Compound & Case & Method & Remark & Result \\
\hline
wurtzite AlN co-doped with Ca (8.33% of cation sites) and Si (8.33% of cation sites) & (0001) film at +1% biaxial strain, one quasi-random Al40Ca4Si4N48 cell & PBEsol & not checked against measurements & static dielectric constant perpendicular to c at fixed strain 9.13; low-frequency dielectric constant for E ∥ c, clamped cell 10.85 \\
Sc-doped wurtzite AlN with Sc on 33.3% of cation sites & stress-free, one quasi-random Al32Sc16N48 cell & LDA & - & static dielectric constant perpendicular to c at fixed strain 9.78; low-frequency dielectric constant for E ∥ c, clamped cell 13.76 \\
wurtzite AlN co-doped with Ga (12.5% of cation sites) and Gd (12.5% of cation sites) & stress-free, one quasi-random Al36Ga6Gd6N48 cell & LDA & - & static dielectric constant perpendicular to c at fixed strain 9.61; low-frequency dielectric constant for E ∥ c, clamped cell 11.33 \\
wurtzite AlN co-doped with Zn (25% of cation sites) and Ge (25% of cation sites) & stress-free, one quasi-random Al24Zn12Ge12N48 cell & HSE06 & - & static dielectric constant perpendicular to c at fixed strain 9.04; low-frequency dielectric constant for E ∥ c, clamped cell 10.01 \\
wurtzite AlN co-doped with Mg (8.33% of cation sites) and Ti (8.33% of cation sites) & stress-free, one quasi-random Al40Mg4Ti4N48 cell & LDA & - & static dielectric constant perpendicular to c at fixed strain 8.93; low-frequency dielectric constant for E ∥ c, clamped cell 11.51 \\
wurtzite Al0.83Sc0.17N with Y on 12.5% of the cation sites & stress-free, one quasi-random Al34Sc8Y6N48 cell & r²SCAN & - & static dielectric constant perpendicular to c at fixed strain 9.64; low-frequency dielectric constant for E ∥ c, clamped cell 12.81 \\
Zn-doped wurtzite BeO with Zn on 33.3% of cation sites & stress-free, one quasi-random Be32Zn16O48 cell & PBEsol & not checked against measurements & static dielectric constant perpendicular to c at fixed strain 8.35; low-frequency dielectric constant for E ∥ c, clamped cell 9.21; high-frequency dielectric constant perpendicular to the c axis 3.59; ε_∞ parallel to c 3.68 \\
Ca-doped wurtzite ZnO with Ca on 25% of cation sites & (0001) film at 0% biaxial strain, one quasi-random Zn36Ca12O48 cell & LDA & not checked against measurements & static dielectric constant perpendicular to c at fixed strain 8.59; low-frequency dielectric constant for E ∥ c, clamped cell 10.49 \\
Gd-doped wurtzite AlN with Gd on 16.7% of cation sites & (0001) film at 0% biaxial strain, one quasi-random Al40Gd8N48 cell & LDA & not checked against measurements & static dielectric constant perpendicular to c at fixed strain 9.76; low-frequency dielectric constant for E ∥ c, clamped cell 11.88 \\
wurtzite Al0.67Sc0.33N with Ca on 2.08% of the cation sites and Si on 2.08% of the cation sites & stress-free, one quasi-random Al30Sc16SiCaN48 cell & r²SCAN & - & static dielectric constant perpendicular to c at fixed strain 9.59; low-frequency dielectric constant for E ∥ c, clamped cell 13.02 \\
w-ZnO & stress-free & HSE06 & - & static dielectric constant perpendicular to c at fixed strain 8.11; low-frequency dielectric constant for E ∥ c, clamped cell 9.04 \\
wurtzite AlN co-doped with Mg (37.5% of cation sites) and Mo (12.5% of cation sites) & stress-free, one quasi-random Al24Mg18Mo6N48 cell & HSE06 & an electronic state is unsure & static dielectric constant perpendicular to c at fixed strain 10.57; low-frequency dielectric constant for E ∥ c, clamped cell 16.28 \\
wurtzite GaN co-doped with Sr (12.5% of cation sites) and Ti (12.5% of cation sites) & stress-free, one quasi-random Ga36Sr6Ti6N48 cell & r²SCAN & not checked against measurements & static dielectric constant perpendicular to c at fixed strain 12.03; low-frequency dielectric constant for E ∥ c, clamped cell 13.61 \\
B4 ZnO with 2.08% Se occupancy of the anion site & stress-free, Zn48O47Se cell & LDA & not checked against measurements & static dielectric constant perpendicular to c at fixed strain 9.62; low-frequency dielectric constant for E ∥ c, clamped cell 10.40 \\
wurtzite AlN with Sr on 8.33% of the cation sites and Hf on 8.33% of the cation sites & stress-free, one quasi-random Al40Sr4Hf4N48 cell & PBEsol & - & static dielectric constant perpendicular to c at fixed strain 9.70; low-frequency dielectric constant for E ∥ c, clamped cell 12.24 \\
Lu-doped wurtzite GaN with Lu on 16.7% of cation sites & stress-free, one quasi-random Ga40Lu8N48 cell & PBEsol & not checked against measurements & static dielectric constant perpendicular to c at fixed strain 10.64; low-frequency dielectric constant for E ∥ c, clamped cell 12.34 \\
Lu-doped wurtzite AlN with Lu on 16.7% of cation sites & (0001) film at -1% biaxial strain, one quasi-random Al40Lu8N48 cell & PBEsol & not checked against measurements & static dielectric constant perpendicular to c at fixed strain 8.99; low-frequency dielectric constant for E ∥ c, clamped cell 10.99 \\
wurtzite Zn0.67Mg0.33O with S on 2.08% of the anion sites & stress-free, one quasi-random Zn32Mg16O47S cell & r²SCAN & not checked against measurements & static dielectric constant perpendicular to c at fixed strain 7.42; low-frequency dielectric constant for E ∥ c, clamped cell 8.44 \\
wurtzite AlN with Ga on 8.33% of the cation sites and Lu on 8.33% of the cation sites & stress-free, one quasi-random Al40Ga4Lu4N48 cell & HSE06 & - & static dielectric constant perpendicular to c at fixed strain 8.30; low-frequency dielectric constant for E ∥ c, clamped cell 9.85 \\
wurtzite ZnO with Sr on 16.7% of the cation sites & stress-free, one quasi-random Zn40Sr8O48 cell & r²SCAN & not checked against measurements & static dielectric constant perpendicular to c at fixed strain 9.16; low-frequency dielectric constant for E ∥ c, clamped cell 10.36 \\
In-doped wurtzite AlN with In on 33.3% of cation sites & (0001) film at +3% biaxial strain, one quasi-random Al32In16N48 cell & r2SCAN+rVV10 & not checked against measurements & static dielectric constant perpendicular to c at fixed strain 9.83; low-frequency dielectric constant for E ∥ c, clamped cell 11.22 \\
In-doped wurtzite GaN with In on 50% of cation sites & stress-free, one quasi-random Ga24In24N48 cell & r2SCAN+rVV10 & not checked against measurements & static dielectric constant perpendicular to c at fixed strain 11.34; low-frequency dielectric constant for E ∥ c, clamped cell 12.58 \\
wurtzite Zn0.67Mg0.33O with uncompensated vacancies on 6.25% of the O sites & stress-free, one quasi-random Zn32Mg16O45 cell & r²SCAN & not checked against measurements & static dielectric constant perpendicular to c at fixed strain 8.27; low-frequency dielectric constant for E ∥ c, clamped cell 9.31 \\
Y-doped wurtzite GaN with Y on 33.3% of cation sites & (0001) film at +3% biaxial strain, one quasi-random Ga32Y16N48 cell & PBEsol & not checked against measurements & static dielectric constant perpendicular to c at fixed strain 13.31; low-frequency dielectric constant for E ∥ c, clamped cell 18.13 \\